First-principles data

* clean Si(001)-2×1, calculated in a cell of four dimers, reaction Si2H6(g) → Si2H5* + H* (dissociative adsorption) at the two atoms of one dimer (bare Si and bare Si), 1.18 nm² cell: HSE06-D3(BJ)//r²SCAN+rVV10 (remark: not checked against measurements) E_ads before reaction (negative = bound) -0.76 eV, E(product) − E(separated reactants) -2.70 eV